Computed values

When an In atom (bonded to 4 O and 1 H; to 5 O without the defect; 2.01 Å from the defect) at an O vacancy holding one H (charge +1; as H on metal; the missing O was bonded to 1 In and 2 Zn; nearest metals Zn at 2.0 Å, In at 2.1 Å, Zn at 2.3 Å, Ga at 2.8 Å and Ga at 3.0 Å) in InGaZnO$_{4}$ in the amorphous phase is calculated with DFT-r2SCAN (remark: such values missed their lab check, which had only other elements; a learned potential made the glass), the quadrupole coupling C_Q of ¹¹⁵In is -170 MHz and the field-gradient asymmetry η is 0.74.